Simulation summary

Formula & Symmetry & Method & Result \\
\hline
IrNb$_{12}$Sn$_{3}$ & Pmmm & DFT (r2SCAN) & bulk modulus B 184 GPa \\
O$_{4}$SnSr$_{2}$ & Cmce & r²SCAN + SOC & valence-band spin splitting Δ$_{v}$ 0.00 meV; valence-band linear Rashba/Dresselhaus spin-splitting coefficient 0.00 eV Å; spin splitting Δ$_{CB}$ 0.00 meV; CB spin-splitting coefficient α 0.00 eV Å \\
ZnUO$_4$ (zinc uranate) & Cmmm, no. 65 & r²SCAN + SOC & valence-band spin splitting Δ$_{v}$ 0.00 meV; valence-band linear Rashba/Dresselhaus spin-splitting coefficient 0.00 eV Å; spin splitting Δ$_{CB}$ 0.00 meV; CB spin-splitting coefficient α 0.00 eV Å \\
Ag$_{4}$CaIn$_{8}$ & I4/mmm & DFT (r2SCAN) & imaginary part of the dielectric constant due to interband transitions at 3 eV 8.9; imaginary part of the dielectric constant due to interband transitions at 5 eV 2.4 \\